First-principles data

Calculations on Ra substituting for Rb (RaRb) in rhombohedral TlRbS (R3m) (substitution level 1/12) with HISS yield a calculated width of the largest electronic gap close to EF of 1.526 eV, a total spin moment per cell of 1 μ_B and a highest spin moment of any atom of 0.092 μ_B.

With HSEsol, we obtain for the tetragonal Zr4N3 (100) surface (I4/mmm) (11.4-Å-thick slab) an electronic DOS in a window of about ±0.2 eV centered on the Fermi energy of 0.365 states/eV per atom.

Calculations on hexagonal AlCaAsO (P63mc) with HISS yield a hole effective mass (harmonic mean over directions) of 0.330 mₑ.

Calculations on Fe substituting for Rh (FeRh) in orthorhombic PtRh2Zr5 (Fmmm) (substitution level 1/8) with SOGGA11 (remark: doubtful: it includes the strain energy of another functional's geometry) yield a substitutional energy of 1.09 eV.

Calculations on the tetragonal Pt6IrFe (100) surface (I4/mmm) (3.9-Å-thick slab) with HISS yield an electronic DOS in a window of about ±0.2 eV centered on the Fermi energy of 0.531 states/eV per atom and a spin polarization near the Fermi level of -11.82 %.

With r2SCAN, we obtain for a neutral In-on-Pt antisite (next to 4 In and 8 Pt) in WPt6In (P4/mmm) (32-atom cell, from the pure elements) a formation energy E_f of 0.94 eV.

With HSE06, we obtain for the monoclinic AlNiPt2Co2 (010) surface (C2/m) (3.7-Å-thick slab) (remark: doubtful: the cells may be in different spin or electronic states, so their differences needn't come from the stated change) a work function φ of 4.68 eV.

With HISS, we obtain for neutral antisite N on the C sublattice (NC) in monoclinic Ti4HfC2N3 (C2/m) (periodic cell with 30 atoms) an electronic DOS in a window of about ±0.4 eV centered on the Fermi energy of 0.260 states/eV per atom.

Calculations on the (010) surface of YNb2O6 (C2/m) (5.7 Å film) with PBEsol yield an electronic DOS in a window of about ±0.2 eV centered on the Fermi energy of 0.261 states/eV per atom.

With r2SCAN+SOC, we obtain for a neutral missing Se atom (VSe) (site 1 of 4) in orthorhombic SnPbMg2Se4 (Pmm2) (pure-element reservoirs, 32-atom supercell) (remark: doubtful: it includes the strain energy of another functional's geometry) a formation energy E_f of 2.87 eV.

With LDA, we obtain for KNbO3 (Pm-3m) a Voigt–Reuss–Hill shear modulus of 129.4 GPa, an isotropic Young's modulus in the Voigt–Reuss–Hill (VRH) scheme of 322.0 GPa, an elastic constant C11 of 468.4 GPa, an elastic constant C12 of 79.91 GPa, an elastic constant C44 of 98.10 GPa and a Poisson's ratio νH in the Hill approximation of 0.244. Experiment gives it a C11 of 255 GPa (cubic perovskite), a C12 of 80 GPa (cubic perovskite) and a C44 of 90 GPa (cubic perovskite).

Calculations on neutral antisite Se on the Cd sublattice (SeCd) (site 3 of 3) in rhombohedral ordered CdS0.8Se0.2 (R-3m) (periodic cell with 30 atoms) with HISS yield a calculated width of the largest electronic gap close to EF of 1.437 eV and a calculated energy gap between occupied and unoccupied states of 1.437 eV.

Calculations on W substituting for Ta in TaRhAl2 (P4/mmm) (1 in 8) with LDA (remark: doubtful: it includes the strain energy of another functional's geometry) yield a substitutional energy of 0.78 eV.

Calculations on a neutral Sn-on-Nb antisite in LiNbFeSn (F-43m) (32-atom cell) with r2SCAN+rVV10 (remark: doubtful) yield a total spin moment per cell of 0.980 μ_B and a highest spin moment of any atom of 1.222 μ_B.

Calculations on I substituting for Se (ISe) in trigonal Zn5CdSeTe5 (P3m1) (substitution level 1/4) with r2SCAN (remark: doubtful: the moment doesn't fit the electron count, so bands are partly filled on this k-mesh) yield a total spin moment per cell of 0.778 μ_B and a highest spin moment of any atom of 0.043 μ_B.

With HSE06, we obtain for cubic InMgSrBa (F-43m) an electronic DOS in a window of about ±0.4 eV centered on the Fermi energy of 0.687 states/eV per atom.

Calculations on the (110) surface of HfZrAg (P4/mmm) (9.0 Å film) with vdW-DF-cx (remark: doubtful: it includes the strain energy of another functional's geometry) yield an E_surf of 2.09 J/m2.

With vdW-DF3-opt2, we obtain for a neutral missing La atom (VLa) (next to 1 As, 2 S and 3 Te) in rhombohedral La8AsTe4S3 (R-3m) (pure-element reservoirs, 32-atom supercell) (remark: doubtful: it includes the strain energy of another functional's geometry) a formation energy E_f of 2.78 eV.

Calculations on the trigonal Al2NbHf3 (10-10) surface (P-3m1) (8.3-Å-thick slab) with PBEsol yield an E_surf of 2.24 J/m2.

With r2SCAN, we obtain for K substituting for Ba (14-fold site) in Ba5Bi3 (P63/mcm) (1 in 20) an electronic DOS in a window of about ±0.4 eV centered on the Fermi energy of 0.360 states/eV per atom.

Calculations on cubic Ca4H7F (P-43m) with RPA@r2SCAN yield a mixing energy relative to CaF2 and CaH2 in the Fm-3m structure of 1.324 meV atom⁻¹.

Calculations on the rhombohedral Sn4AuNi2 (11-20) surface (R-3m) (6.3-Å-thick slab) with r2SCAN+rVV10 yield an E_surf of 1.11 J/m2.

Calculations on TiV5 (Cmmm) with MEAM (force field) yield a lowest Γ-point phonon frequency excluding acoustic modes (imaginary reported as negative) of 118.9 cm^-1.

Calculations on the (311) surface of fcc Ir (Fm-3m) (3.5 Å film) with r2SCAN yield an electronic DOS in a window of about ±0.2 eV centered on the Fermi energy of 1.496 states/eV per atom.